With r2SCAN meta-GGA, we obtain for HgCd5O6 (C2/m) a ρ of 8.97 g/cc, an energy relative to competing phases of 39 meV atom⁻¹ and an energy of cohesion of 2.99 eV/atom.